At the r²SCAN level, Cu2BeSiSe4 (I-42m, #121) shows a powder SHG coefficient of 0.99 pm/V, a maximum second-order NLO coefficient d for co-polarized fundamental and SH waves of 1.36 pm/V and a Miller coefficient of 0.003 pm/V.

At the r²SCAN level, Nd2AlO3N (I4mm, #107) shows a powder SHG coefficient of 7.51 pm/V, a maximum second-order NLO coefficient d for co-polarized fundamental and SH waves of 8.34 pm/V and a Miller coefficient of 0.082 pm/V.

According to r²SCAN, InGaN2 (I-42d, #122) has a powder SHG coefficient of 0.72 pm/V, a maximum second-order NLO coefficient d for co-polarized fundamental and SH waves of 0.99 pm/V and a Miller coefficient of 0.003 pm/V.

According to r²SCAN, LaBiV2O8 (I-4m2) has a powder SHG coefficient of 0.12 pm/V, a maximum second-order NLO coefficient d for co-polarized fundamental and SH waves of 0.17 pm/V and a Miller coefficient of 0.003 pm/V.